Computed values

| Compound | Space group | Theory | Smallest first-neighbour distance of niobium [Å] | Maximum first-shell Nb–neighbour separation r_max [Å] |
|---|---|---|---|---|
| Nb1 O10 Sb1 Ta2 | Pm, No. 6 | DFT (PBEsol) | 1.806 | 2.050 |